First-principles data

hafnium oxysulfide in P2_13, fluorine substituting for sulfur (FS) by DD-RSH-CAM -> ε(+/0) − Ev 4.31 eV, donor ionization energy (+/0) 0.06 eV
C15 ScAl2 in Fd-3m, (110) surface, ending in half a plane of Al over ScAl by DFT (r2SCAN) -> γ_surf 1.51 J m⁻²
B2 HfRh(110) surface, HfRh termination above HfRh by DFT (r2SCAN) -> γ_surf 1.56 J m⁻²
cubic yttrium oxide, complex of zirconium substituting for yttrium and a vacant oxygen site (ZrY–VO) by hybrid DFT (HSE06) (remark: at or just beyond a band edge in HSE06) -> ε(2-/3-) − Ev 5.89 eV, Ec − ε(2-/3-) -0.24 eV